DFT results

Compound & Case & Theory & Remark & Bulk-referenced ionization potential (average of the two surfaces) [eV] \\
\hline
a free-standing (100) film of 6 cation layers cut from polar orthorhombic (Pca21) ZrO2 & polar axis c, with 2 H2O taken up on each face per 26 Å² cell & one-shot HSE06 on r2SCAN+rVV10 orbitals and geometries & this method missed its lab check; sensitive to the arrangement of H; the k-mesh can miss a band edge & 7.04 \\